DFT results

According to r²SCAN, Y6CP2 in P21/c has a volume of 24.0 Å³/atom.
According to r²SCAN, Ca2Pd4CuGa3 in P-4m2 has a volume of 18.3 Å³/atom.
At the r²SCAN level, La2Rh5Zn2Sn in P4/mbm shows a volume of 17.8 Å³/atom.
At the r²SCAN+rVV10 level, RbTl2TaI8 in P2/m shows a volume of 42.4 Å³/atom.